* amorphous Al2O3 with 7.2 OH/nm², HCOOH adsorbed, 1.11 nm² cell: transition-state theory on ωB97M-V//r2SCAN+rVV10 (remark: not checked against measurements; includes a surface proton's move; one patch of a glass that a learned potential made; the slab has a lower form) Arrhenius activation energy of molecular desorption (250 °C) 1.17 eV, log10 of the rate constant of molecular desorption in s⁻¹ (150 °C) 3.7, log10 of the rate constant of molecular desorption in s⁻¹ (250 °C) 6.3, log10 of the rate constant of molecular desorption in s⁻¹ (350 °C) 8.1, log10 of the rate constant of molecular desorption in s⁻¹ (450 °C) 9.4
* polar orthorhombic (Pca21) Hf0.5Zr0.5O2 with Sc on 6.25% of the cation sites and compensating vacancies on 1.56% of the O sites, (001) film at -3% biaxial strain, one quasi-random Hf15Zr15Sc2O63 cell, uniform polarization reversal with the polar and spacer layers swapping roles: r2SCAN+rVV10 mean travel of the anions relative to the cations 0.577 Å, effective charge of an anion over its travel -2.07 e